Calculated properties

Q: What does r2SCAN with HSE06 band edges give for oxygen-site nitrogen in BaTe4O9 [C2/c, monoclinic] (8f site, fractional coordinates 0.01, 0.5, 0.06) (remark: further charges may be stable)?
A: The ε(+3/−1) − Ev is 1.15 eV and the Ec − ε(+3/−1) is 3.15 eV.

Task: estimate the r2SCAN with HSE06 band edges result for beryllium-site copper in LiBeN [P21/c, monoclinic].
Answer: ε(+1/0) − Ev 0.81 eV, Ec − ε(+1/0) 3.09 eV, ε(0/−1) − Ev 2.14 eV and Ec − ε(0/−1) 1.76 eV